| compound | space group | case | functional | remark | result |
|---|---|---|---|---|---|
| 4H-silicon carbide | P6<sub>3</sub>mc | lithium substituting for silicon, 4H, Si(k) site, neutral charge state, 3 unpaired electrons, defect concentration 1×10²⁰ cm⁻³ | r²SCAN + T-matrix and Boltzmann transport | this method missed its lab check; leaves out scattering by the defect's spin or reorientation; the change in the bonds probably reaches beyond the atoms calculated | average phonon-defect relaxation rate 1/τ at 2 THz, force-constant change only 0.65 ns⁻¹; average phonon-defect relaxation rate 1/τ at 3 THz, force-constant change only 4.1 ns⁻¹; average phonon-defect relaxation rate 1/τ at 4 THz, force-constant change only 52 ns⁻¹; average phonon-defect relaxation rate 1/τ at 6 THz, force-constant change only 89 ns⁻¹; average phonon-defect relaxation rate 1/τ at 8 THz, force-constant change only 130 ns⁻¹; average phonon-defect relaxation rate 1/τ at 12 THz, force-constant change only 130 ns⁻¹ |
| gas-phase dissociation BMe(OMe)2 → BMe(OMe) + OCH3 | - | - | r²SCAN-D4//ωB97X-D3(BJ) | not checked against measurements | BDE(0 K) 5.38 eV |
| amorphous In<sub>2</sub>O<sub>3</sub> | - | O atom (neighbours In at 2.15 Å (which has 5 O), In at 2.17 Å (5 O), In at 2.25 Å (5 O), In at 2.37 Å (6 O); 3.68 Å from the defect) at an O vacancy holding one H (charge -1; as H on metal; the missing O was bonded to 3 In; nearest metals In at 2.1 Å, In at 2.4 Å, In at 2.5 Å, In at 3.2 Å and In at 3.6 Å) | LAK on r²SCAN geometries | such values missed their lab check; a learned potential made the glass; it may ionize in a larger cell; metals trap two of the electrons, and in HSE06 such forms are almost never as stable as charge +1; includes a lasting rearrangement of the glass | ¹⁷O NMR quadrupolar coupling parameter C_Q 3.04 MHz; asymmetry parameter of the nuclear quadrupole interaction 0.69 |
| non-crystalline In-Zn oxide of metal composition In:Zn = 5:1 | - | O atom (neighbours In at 2.13 Å (which has 4 O), In at 2.13 Å (5 O), In at 2.30 Å (4 O), In at 2.45 Å (6 O); 2.48 Å from the defect) at an O vacancy (charge +1; the missing O was bonded to 3 In and 1 Zn; nearest metals In at 1.7 Å, Zn at 2.4 Å, In at 2.7 Å, In at 2.9 Å and In at 2.9 Å) | r2SCAN meta-GGA | a learned potential made the glass; it may ionize in a larger cell; this form is never the stable one in HSE06 | s contribution to the local spin moment in the PAW sphere 0.011 electrons; p-projected spin density integrated over the atomic PAW sphere 0.048 electrons |
| reaction Pt(CH3)2(cod)* + H* → Pt(CH3)(cod)* + CH4* on Si-terminated PtSi(011) (axes b < a < c) | - | cod: 1,5-cyclooctadiene | harmonic transition-state theory on optB88-vdW//rev-vdW-DF2 | the same calculation in rev-vdW-DF2 missed its lab check on barriers | log10 of the forward reaction rate per site in s⁻¹ at unit coverages and 200 °C 3.0; log10 of the forward reaction rate per site in s⁻¹ at unit coverages and 300 °C 4.6; log10 of the forward reaction rate per site in s⁻¹ at unit coverages and 400 °C 5.8; log10 of the site-normalized backward rate constant in s⁻¹ at unit coverages, 300 °C -0.6 |
| amorphous InGaZnO4 (cooled at 3 K/ps) | - | Ga atom (bonded to 4 O at 1.83 to 1.86 Å) (the lower in coupling of 2 such), defect-free, quenched sample 7 | HSE06 on r²SCAN geometries | such values missed their lab check; a learned potential made the glass | ⁷¹Ga quadrupolar coupling constant C_Q -15.5 MHz |
| aluminum arsenide (AlAs) | - | copper substituting for aluminum, N<sub>defect</sub> = 1e20 cm^-3, charge state -2, free-carrier scattering omitted | r²SCAN + T-matrix and Boltzmann transport | this method missed its lab check on dopants that give free carriers; the defect's scattering is probably a little low | decrease in the lattice contribution to the thermal conductivity at 300 K 58 %; added lattice thermal resistivity Δ(1/κ<sub>L</sub>) at 300 K 14 m K/kW |
| cubic tantalum monocarbide (TaC) | Fm-3m | bound Cl–vacancy pair, with the vacancy on the Ta site,, Cl next to 5 Ta and 9 C, host C displaced off the lattice sites, including the vacancy's formation, Cl taken from Cl2 gas, removed Ta referred to the pure element | RPBE on rescaled r²SCAN geometries | not checked against measurements | energy of solution ΔE<sub>sol</sub> (ZPE not included) 7.25 eV; solution energy E<sub>sol</sub> with r²SCAN ZPE 7.29 eV |